Calculations on a Cd5SSeTe3(010) slab (Cm) (6.7 Å thick) with HISS yield an E_vac − E_CBM of 3.58 eV.

Calculations on a two-dimensional structure of BiGeTe3 (P-31m) (number of layers: 4) with HSE06+D3(BJ) yield an E_vac − E_CBM of 4.26 eV.

Calculations on an Al3Ga2InP6(100) slab (C2) (11.7 Å thick) with r²SCAN yield an E_vac − E_CBM of 4.29 eV.

With HSE, we obtain for a BiCuS2(100) slab (Fdd2) (3.8 Å thick) an E_vac − E_CBM of 2.73 eV.